Calculated properties

| Compound | Case | Functional | Remark | Result |
|---|---|---|---|---|
| unmodified platinum (111) | ordered monolayer of the thiol C7H8S (R-SH → RS* + ½ H2, R = benzyl) | optB88-vdW on rev-vdW-DF2 geometries | not checked against measurements; a small difference, which magnifies errors | differential reaction energy per molecule from 3.75 to 4.28 molecules/nm² (negative = favorable) -1.5 eV; differential reaction energy per molecule from 4.28 to 5.00 molecules/nm² (negative = favorable) -1.7 eV |
| unmodified gold (111) | ordered monolayer of the sulfonic acid C8H18O3S (R-SO3H → RSO3* + ½ H2, R = octyl) | rev-vdW-DF2 | not checked against measurements; without the herringbone reconstruction; a small difference, which magnifies errors | differential reaction energy per molecule from 3.43 to 3.92 molecules/nm² (negative = favorable) -1.0 eV; differential reaction energy per molecule from 3.92 to 4.58 molecules/nm² (negative = favorable) -1.1 eV |
| unmodified rhenium (0001) | ordered monolayer of the carboxylic acid C5H10O2 (R-COOH → RCOO* + ½ H2, R = butyl) | optB88-vdW on rev-vdW-DF2 geometries | not checked against measurements; a small difference, which magnifies errors | differential reaction energy per molecule from 3.81 to 4.36 molecules/nm² (negative = favorable) -2.4 eV; differential reaction energy per molecule from 4.36 to 5.08 molecules/nm² (negative = favorable) -1.6 eV |
| bare RuAl(110) | ordered monolayer of the phosphonic acid C4H11O3P (R-PO(OH)2 → RPO3* + H2, R = butyl) | BEEF-vdW on rev-vdW-DF2 geometries | not checked against measurements; r2SCAN+rVV10's magnetism here may be an artefact; a small difference, which magnifies errors; at one density or more, the molecules pull a cation off the surface, and may etch it | differential reaction energy per molecule from 3.19 to 3.99 molecules/nm² (negative = favorable) 1.4 eV |
| unmodified copper (110) | ordered monolayer of the carboxylic acid C9H18O2 (R-COOH → RCOO* + ½ H2, R = octyl) | rev-vdW-DF2 | not checked against measurements; a thicker slab binds a little more weakly; a small difference, which magnifies errors | differential reaction energy per molecule from 3.72 to 4.46 molecules/nm² (negative = favorable) -1.8 eV; differential reaction energy per molecule from 4.46 to 5.58 molecules/nm² (negative = favorable) -1.5 eV |
| bare TiN(100) | ordered monolayer of the thiol C6HF5S (R-SH → RS* + ½ H2, R = pentafluorophenyl) | rev-vdW-DF2 | not checked against measurements; a small difference, which magnifies errors | differential reaction energy per molecule from 2.80 to 3.20 molecules/nm² (negative = favorable) -1.1 eV; differential reaction energy per molecule from 3.20 to 3.74 molecules/nm² (negative = favorable) -1.5 eV |
| clean Ta-terminated θ-TaN(0001) | ordered monolayer of the phosphonic acid C12H27O3P (R-PO(OH)2 → RPO3H* + ½ H2, R = dodecyl) | BEEF-vdW on rev-vdW-DF2 geometries | not checked against measurements; the uncoated surface has a lower, rebuilt form; a small difference, which magnifies errors; at one density or more, a head's P has sunk onto the metal, so it's no plain phosphonate; at one density or more, a packing with broken molecules is lower, so the layer may not last; at one density or more, a proton has passed between the heads, so the equation gives their average form | differential reaction energy per molecule from 3.84 to 4.48 molecules/nm² (negative = favorable) -2.4 eV |
| clean (110) facet of RuO₂ | ordered monolayer of the carboxylic acid C9H18O2 (R-COOH → RCOO* + H*, R = octyl, H* on a surface anion) | optB88-vdW on rev-vdW-DF2 geometries | not checked against measurements; r2SCAN+rVV10's magnetism here may be an artefact; a small difference, which magnifies errors; at one density or more, not every molecule is bonded to the surface; at one density or more, protons moved, so the layer isn't quite the equation's product; at one density or more, without spin, though the layer may be magnetic | differential reaction energy per molecule from 3.40 to 5.10 molecules/nm² (negative = favorable) -1.8 eV |
| bare WC(0001), ending in W | ordered monolayer of the carboxylic acid C11H5F17O2 (R-COOH → RCOO* + ½ H2, R = 1H,1H,2H,2H-perfluorodecyl) | optB88-vdW on rev-vdW-DF2 geometries | not checked against measurements; a small difference, which magnifies errors; at one density or more, a carboxylate has bent over, and binds through its carbon too | differential reaction energy per molecule from 2.28 to 2.73 molecules/nm² (negative = favorable) -3.7 eV; differential reaction energy per molecule from 2.73 to 3.42 molecules/nm² (negative = favorable) -3.0 eV |
| unmodified rhodium (111) | ordered monolayer of the phosphonic acid C6H7O3P (R-PO(OH)2 → RPO3* + H2, R = phenyl) | rev-vdW-DF2 | not checked against measurements; a small difference, which magnifies errors | differential reaction energy per molecule from 3.22 to 4.02 molecules/nm² (negative = favorable) -1.5 eV; differential reaction energy per molecule from 4.02 to 4.60 molecules/nm² (negative = favorable) -0.7 eV |
| bare rutile GeO2(110) | ordered monolayer of the carboxylic acid C5H10O2 (R-COOH → RCOO* + H*, R = butyl, H* on a surface anion) | optB88-vdW on rev-vdW-DF2 geometries | not checked against measurements; sensitive to the slab's thickness; a small difference, which magnifies errors; at one density or more, protons moved, so the layer isn't quite the equation's product | differential reaction energy per molecule from 3.74 to 4.20 molecules/nm² (negative = favorable) -1.0 eV |
| pristine (11̄02) face of the α polymorph of Al₂O₃ | ordered monolayer of the carboxylic acid C13H26O2 (R-COOH → RCOO* + H*, R = dodecyl, H* on a surface anion) | r²SCAN+rVV10 on rev-vdW-DF2 geometries | not checked against measurements; a small difference, which magnifies errors | differential reaction energy per molecule from 2.74 to 4.11 molecules/nm² (negative = favorable) -4.5 eV |